First-principles data

Within HSE06, the Sc(i) defect in diamond cubic elemental silicon (net spin 0 μB at charge +3 and 1 μB at charge +2) (remark: such values missed their lab check) is found to have a free-to-bound emission linewidth at 0 K (electron capture in charge state +3) of 0.10 eV. A surface Mo atom (bonded to O and 10 Mo, and to F of the adsorbate; 1.1 Å below the adsorbate-free surface's top heavy atom) beside intact adsorbed HF on Mo(110) surface with a 1/2 ML (2×1) oxygen overlayer in threefold sites (coverage 0.89 per nm²) was studied in r2SCAN on r2SCAN+rVV10 geometries (remark: at best metastable, as a reacted form is lower), where its initial-state Bader charge of Mo (no core hole) equals 0.41 e and its QTAIM charge of Mo in the presence of the core hole, including the hole's charge equals -0.01 e. the isolated neutral C–Zr diatomic system (lowest electronic state found, positive if the Zr end is positive) was studied in scalar-relativistic r2SCAN, where its dipole at 0.9 Å internuclear separation equals 2.74 D, its dipole at 1 Å internuclear separation equals 3.27 D, its dipole at 1.1 Å internuclear separation equals 3.09 D, its dipole at 1.2 Å internuclear separation equals 4.16 D, its dipole at 1.3 Å internuclear separation equals 4.97 D and its dipole at 1.4 Å internuclear separation equals 5.77 D. A Ga atom (bonded to 4 O; 3.47 Å from the defect) at interstitial H (charge +1; as a hydroxyl; nearest metals Zn at 2.5 Å, Zn at 2.6 Å, In at 2.7 Å, Zn at 2.9 Å and Zn at 3.0 Å) in amorphous InGaZnO4 (cooled at 3 K/ps) was studied in r2SCAN (remark: such values missed their lab check; a learned potential made the glass; the sign means little, as η is near 1), where its ⁷¹Ga quadrupolar coupling constant C_Q equals 16.3 MHz and its asymmetry parameter η of the electric field gradient tensor equals 0.98. Al(CH3)2Br* on Al-terminated Al3Ti(110) was studied in rev-vdW-DF2 (remark: an adsorbate has partly split; some starts fell apart, so it may be short-lived), where its nearest surface Ti distance from adsorbate Al equals 2.92 angstrom, its shortest Al-Al bond length at the adsorbate/surface interface equals 2.99 angstrom, its nearest surface Al distance from adsorbate Br equals 2.68 angstrom, its internal Al-Br bond length of the adsorbate equals 2.86 angstrom and its internal Al-C bond length of the adsorbate equals 2.00 angstrom. Si-Si oxidation in the SiH2(SiH3)-SiH3 silicon cluster model by Br2(aq) (3 further explicit waters, etchant at 1 mol/L, one-step oxidation) was studied in r2SCAN-D4/SMD//B3LYP-D4 (remark: this method missed its lab check; a lower path may exist), where its free energy of activation ΔG_act (25 °C, max. rise from reactants or any prior minimum) equals 51.8 kJ/mol and its lg(k/s⁻¹) per bond from Eyring theory at 25 °C and c(etchant) = 1 mol/L equals 3.7. Within HSE06, an O vacancy near the interface of amorphous Al2O3 on amorphous In3GaZn2O8 (1.2 Å into the amorphous Al2O3 from interface 1, at a site bonded to 3 Al) (remark: one site in one model; one charge is only metastable; this method missed its lab check; includes rebonding) is found to have a vertical trap level ET − EV(a-In3GaZn2O8) for charge 0 → +1 of 0.44 eV, an ionic relaxation energy in charge state +1 after a vertical transition from charge state 0 of 2.43 eV and a configuration coordinate displacement ΔQ for the +1/0 transition of 10.4 amu^½ Å. Within scalar-relativistic ωB97M-V, the isolated neutral Tc–Ir diatomic system (lowest electronic state found, relative to the separate atoms) (remark: not checked against measurements; lacks spin-orbit coupling, which matters here) is found to have an interaction energy ΔE_int at 1.8 Å of 0.010 eV and an interaction energy ΔE_int at 2 Å of -1.828 eV.